First-principles data

formula, space group, method, result
Fe₃Cr₅, "Cmmm, No. 65", MEAM (force field), Voigt–Reuss–Hill shear modulus 102.2 GPa; Young's modulus (Voigt–Reuss–Hill average) 258.9 GPa; Voigt-Reuss-Hill Poisson ratio ν_VRH 0.267; longitudinal wave velocity of the polycrystalline aggregate 6.558 km s⁻¹; shear sound speed (polycrystalline) 3.698 km s⁻¹; θ_D^el 536.8 K
GaCu₂CaGe, "Imm2, No. 44", MACE-MPA-0 (machine-learned potential), Voigt–Reuss–Hill shear modulus 29.22 GPa; Young's modulus (Voigt–Reuss–Hill average) 76.78 GPa; Voigt-Reuss-Hill Poisson ratio ν_VRH 0.314; longitudinal wave velocity of the polycrystalline aggregate 4.332 km s⁻¹; shear sound speed (polycrystalline) 2.256 km s⁻¹; θ_D^el 287.3 K
Ag₂SrTeS, "Cmcm, No. 63", PET-MAD-S 1.6+D3(BJ) (machine-learned potential), Voigt–Reuss–Hill shear modulus 14.85 GPa; Young's modulus (Voigt–Reuss–Hill average) 40.34 GPa; maximum zone-centre phonon frequency ω_max of the modelled cell 221.7 cm⁻¹; Voigt-Reuss-Hill Poisson ratio ν_VRH 0.358; longitudinal wave velocity of the polycrystalline aggregate 3.315 km s⁻¹; shear sound speed (polycrystalline) 1.558 km s⁻¹
ZrHf₂S₃Se₃, "P31m, No. 157", MACE-MPA-0+D3(BJ) (machine-learned potential), Voigt–Reuss–Hill shear modulus 24.27 GPa; Young's modulus (Voigt–Reuss–Hill average) 59.29 GPa; elastic stiffness constant C11 132.2 GPa; elastic stiffness constant C12 23.18 GPa; elastic stiffness constant C13 7.11 GPa; elastic stiffness constant C33 38.78 GPa
Sr₂SbAsO₆, "C2/m, No. 12", SevenNet-l3i5 (machine-learned potential), Voigt–Reuss–Hill shear modulus 49.87 GPa; Young's modulus (Voigt–Reuss–Hill average) 132.9 GPa; maximum zone-centre phonon frequency ω_max of the modelled cell 601.3 cm⁻¹; Voigt-Reuss-Hill Poisson ratio ν_VRH 0.333; longitudinal wave velocity of the polycrystalline aggregate 5.931 km s⁻¹; shear sound speed (polycrystalline) 2.971 km s⁻¹
cubic SnSrO₃, "Pm3̄m, No. 221", rigid-ion Morse (force field), Voigt–Reuss–Hill shear modulus 92.97 GPa; Young's modulus (Voigt–Reuss–Hill average) 232.5 GPa; elastic stiffness constant C11 288.4 GPa; elastic stiffness constant C12 88.64 GPa; elastic stiffness constant C44 88.63 GPa; Voigt-Reuss-Hill Poisson ratio ν_VRH 0.250
Al₄PtNiIr₄Mn₂Hf₄, "I4̄2m, No. 121", SevenNet-0 (machine-learned potential), Voigt–Reuss–Hill shear modulus 12.10 GPa; Young's modulus (Voigt–Reuss–Hill average) 35.41 GPa; maximum zone-centre phonon frequency ω_max of the modelled cell 277.6 cm⁻¹; excess enthalpy over a mechanical mixture of P4̄m2 Hf₂MnIr₂NiAl₂ and P4̄m2 Hf₂MnIr₂PtAl₂ 1.089 meV/atom; Voigt-Reuss-Hill Poisson ratio ν_VRH 0.464; longitudinal wave velocity of the polycrystalline aggregate 3.687 km s⁻¹
Cd3Zn2S2Se3, R3m, PET-MAD-S 1.6 (machine-learned potential), Voigt–Reuss–Hill shear modulus 20.09 GPa; Young's modulus (Voigt–Reuss–Hill average) 53.85 GPa; elastic stiffness constant C11 84.63 GPa; elastic stiffness constant C12 40.47 GPa; elastic stiffness constant C13 38.20 GPa; elastic stiffness constant C33 104.2 GPa